Calculated properties

optB88-vdW//r2SCAN+rVV10 predicts that a full inhibitor layer of (dimethylamino)dimethyl(3,3,3-trifluoropropyl)silane (bound by SiMe2(C2H4CF3)(NMe2) → SiC7H15NF3* + ½ H2) on bare TiN(100) slab (1.78 nm² cell, 1.7 molecules per nm²) (remark: r2SCAN+rVV10 missed its lab check on layers' densities and losses; this layer may not form) has a mean ΔE_rxn per molecule of -1.10 eV.

transition-state theory on optB88-vdW//r2SCAN+rVV10 gives the reaction HfCl4 → HfCl4* (between the inhibitors) at a full inhibitor layer of pinacolborane (bound by HBpin + H* → BC6H12O2* + H2; 3.3 per nm²), less one molecule per cell, on amorphous HfO2 with 6.7 OH per nm² (1.19 nm² cell, gas at 10 Pa) (remark: not checked against measurements; from a constrained structure, not a true saddle; one patch of a glass that a learned potential made; the product can fall back, so it assumes a further step that takes 1 s; the top may be a constrained point on the way into the layer; with estimated vibrations) a log10 of the net turnover frequency in s⁻¹ at 150 °C, neglecting competing reactions of 4.2, a log10 of the net turnover frequency in s⁻¹ at 250 °C, neglecting competing reactions of 2.6 and a log10 of the net turnover frequency in s⁻¹ at 350 °C, neglecting competing reactions of 0.1.